Computed values

formula	space group	theory	band gap pressure coefficient [meV/GPa]	computed hydrostatic deformation potential of the gap (dE_g/dlnV) [eV]	computed volume deformation potential of the minimum direct band gap [eV]	incompressibility K [GPa]
Ca<sub>6</sub>ZrSe<sub>8</sub>	Fm-3m, #225	r2SCAN+rVV10	-45.2	2.16	2.16	47.7
Mg<sub>3</sub>Zr<sub>2</sub>TiN<sub>6</sub>	C2/m, #12	DFT-r2SCAN	-4.6	0.90	-0.10	194
Ba<sub>5</sub>(BO<sub>3</sub>)<sub>3</sub>Br	C222<sub>1</sub>, #20	DFT-r2SCAN	56.1	-3.63	-4.28	64.8
Ag<sub>5</sub>BiF<sub>8</sub>	I-4m2, #119	DFT-r2SCAN	-26.9	2.14	1.97	79.7